With RPBE//rev-vdW-DF2, we obtain for WBr5* → WBr4* + Br* on the Si-terminated tetragonal WSi2(112) surface with 3.2 N(CH3)2/nm² preadsorbed (periodic surface cell of 1.24 square nanometres) (remark: the barrier may be too high, as the path starts above the reactants' lowest state; the surface itself rearranges; the layer rearranges into a higher form than its reference, and a lower one may exist; the reactant is unbound in this method, so this means little) a forward barrier Ea,fwd, referenced to the adsorbed reactant of 0.64 eV.
Calculations on Os [P63/mmc] (in tension along [2-1-10], other stresses relaxed) with PBEsol (remark: the same calculation in r2SCAN missed its lab check) yield an ideal strength in tension (first peak of the true stress vs. strain curve) of 40.7 GPa.
With r2SCAN, we obtain for B at the coincidence interface between Ru(0001) and β-Si3N4(0001) (area per solute 1.58 nm², supercell with 25:3 surface cells, rotation angle 30°, in-plane strains in Si3N4 of 2.6% and 2.6%) (remark: not checked against measurements; an idealized interface, with no sites tried inside the Si3N4; a lower, rearranged form isn't counted; the fracture surfaces are metastable; includes a transfer of charge that parted faces wouldn't have) a free-surface segregation energy from an interstitial site in bulk Ru (negative if bound), solute on the Si3N4 fracture surface of -1.29 eV.
With RPBE ΔSCF on r²SCAN+rVV10 geometries, we obtain for a Ga atom (in BrGa; bonded to Br, and to 3 Cu of the surface) of reacted GaBr3 (split into BrGa (on Cu) and 2 × Br (on Cu)) on bare Cu(111) slab (at a coverage of 1.14/nm²) (remark: not checked against measurements; other products may be lower) an EB(Ga 2p3/2) + Φ(adsorbate-free surface) − EB(Ga 2p3/2 of Ga bonded to 3 Br in gas-phase GaBr3) of -3.96 eV.
Calculations on a wurtzite-type Al0.86B0.14N(0001) capacitor with V-terminated VN(111) electrodes at zero bias (8 cation planes, ordered alloy with zigzag chains of the minority cation, rock-salt VN strained to the film, single domain, planes counted from the interface the polarization points away from) with r²SCAN+rVV10 (remark: not checked against measurements; an interface reacted) yield a layer-resolved density of states at EF for cation layer 1 of 0.013 per eV per cation, a layer-resolved density of states at EF for cation layer 2 of 0.00094 per eV per cation, a layer-resolved density of states at EF for cation layer 3 of 0.00011 per eV per cation, a layer-resolved density of states at EF for cation layer 4 of 1.6e-05 per eV per cation, a layer-resolved density of states at EF for cation layer 5 of 2.9e-05 per eV per cation and a layer-resolved density of states at EF for cation layer 6 of 0.00030 per eV per cation.
With r2SCAN, we obtain for an In atom (neighbours O at 2.08, 2.12, 2.16, 2.19 and 2.23 Å; nearest metal In at 3.23 Å; 3.54 Å from the defect) at an O vacancy (charge +2; the missing O was bonded to 3 In and 1 Ga; nearest metals In at 2.0 Å, In at 2.1 Å, Ga at 2.3 Å, In at 2.5 Å and Ga at 3.3 Å) in non-crystalline In-Ga oxide of metal composition In:Ga = 1:1 (remark: not checked against measurements; a learned potential made the glass; without the cell's charged background, about 0.2 eV higher per unit of positive charge; with the core hole its sign may differ) an In 1s binding energy shift in the initial-state approximation, relative to the In mean in the pristine film of 0.59 eV and an In 1s binding energy shift without final-state effects, relative to the same atom in the absence of the defect of 0.57 eV.
With HSE06, we obtain for a Ge vacancy near the SiO2/strained Si0.5Ge0.5(001) interface (in-plane lattice parameter of Si) (Si0.5Ge0.5 side of interface 2, d = 2.0 Å, NN = 1 Ge + 3 Si) (remark: one site in one model; a metastable level; the defect moves or rebonds away from this site; a nearby site is lower; a lower state of another sort isn't counted; includes a wider rearrangement of the stack; its rebonding leaves an atom further out short of a bond; not converged with the cell's size; this method missed its lab check; includes rebonding) an optical (vertical) defect level for charge -3 → -2, referenced to the valence band edge of Si0.5Ge0.5 of 0.80 eV and a mass-weighted distortion ΔQ (-2/-3) of 31.6 amu^½ Å.
Calculations on the recoil ejection of HF from the surface of rearranged form of amorphous SiO2 with free OH, then modified (added HF: 5.5 per nm²) (kick along the outward normal to the group HF as a whole, which has no covalent bonds to the surface and whose F lies 2.78 Å below the highest atom, 1.45 nm² cell at 0 K) with r2SCAN (remark: a learned potential made the glass) yield a r(F–H) within the group, before the kick of 0.98 Å, a H-O distance at its nearest contact with the surface (before the kick) of 1.48 Å, a group Bader charge q_Bader before recoil of -0.07 e and a q_Bader of the kicked F (before the kick) of -0.85 e.
With r²SCAN on r²SCAN+rVV10 geometries, we obtain for a surface Al atom (bonded to 5 O, and to O of the adsorbate; 1.9 Å below the adsorbate-free surface's top heavy atom) beside intact adsorbed Hf(OEt)4 on amorphous Al2O3 with 7.2 OH per nm² (coverage 0.45 per nm²) (remark: one small patch, and a learned potential made the glass; the surface is metastable, as it has a lower form; a bond of the surface opens) an atoms-in-molecules (AIM) charge on Al in the ground state of 2.52 e and a Bader charge of Al with the core hole (hole charge included) of 2.96 e.
Calculations on an O vacancy near the interface of amorphous Al2O3 on SnO(001) (2.7 Å into the SnO from interface 1, total charge 0, reaction: the O vacancy + H2 → 2 H on its cations) with RPBE (remark: one path at one site in one model; not checked against measurements) yield a ΔEIS vs. neutral site + H2(g) of 0.31 eV, a transition-state energy, ETS, with the bare neutral site and H2 in the gas phase as the energy zero of 1.34 eV and an EFS − E(site⁰) − E(H2, gas) of 0.52 eV.
Calculations on a defect pair of Lu substituting for Hf and Sc substituting for Hf in monoclinic HfO2 (charge -1, spin 1/2, about C1 symmetry, nucleus: Lu with 7 O at 2.14 to 2.33 Å, part of the defect, 2.24 Å from the atom with the most spin) with r²SCAN on HSE06 geometries (remark: this charge is never the stable one; the isotropic part lacks core polarization) yield a ¹⁷⁵Lu isotropic hyperfine parameter a of -25.4 MHz and an anisotropic ¹⁷⁵Lu hyperfine constant b (A∥ = a + 2b) of 2.10 MHz.
Calculations on cleavage through a sheet of Pt on Ti sites in the (100) plane of TiN [#225] (1 Pt per 4 primitive 2D cells (2.79 nm⁻²), neutral cell, cleavage plane between layers 2.12 Å apart, both faces expose Ti and N) with RPBE on rescaled r²SCAN geometries (remark: not checked against measurements) yield a change in relaxed work of separation per Pt atom (bulk-to-surface segregation energy, negative if embrittling) of -1.88 eV, a relative change in relaxed W_sep vs. the pure crystal of -40.4 % and an energy per unit cross-sectional area to cleave into two relaxed surfaces of 1.219 J/m^2.
Calculations on interstitial H in amorphous In-Sn oxide (In:Sn = 9:1) (mean over samples) with HSE06 (relaxed in HSE06) + transition-state theory with r²SCAN prefactors (remark: a learned potential made the glass; the activation energy is too high, to judge by measurements on In-Ga-Zn oxides) yield an Ea of defect diffusion in charge state +1, 100–400 °C of 1.17 eV.
With rev-vdW-DF2, we obtain for the splitting of surface-bound N2H4 into 2 surface-bound NH2 fragments on the (110) face of molybdenum already carrying 1.7 C6H6 per square nanometer (periodic surface cell of 1.75 square nanometres) (remark: not checked against measurements) a reaction energy E_rxn, non-interacting separate adsorbates of -2.83 eV.
Calculations on a Zn atom (bonded to 4 O at 1.96 to 2.05 Å) in non-crystalline Ga-Zn oxide of metal composition Ga:Zn = 1:1 (no defects, quench #5) with LAK on r²SCAN geometries (remark: such values missed their lab check; a learned potential made the glass) yield a C_Q(⁶⁷Zn) of -13.2 MHz.
Calculations on Ba/Mo co-doped orthorhombic Pbcn HfO2 with 3.12% Ba and 3.12% Mo on the cation sites (σ = 0, single SQS configuration, Hf30BaMoO64) with r²SCAN+rVV10 yield a cell volume divided by the number of cation sites of 36.60 Å3.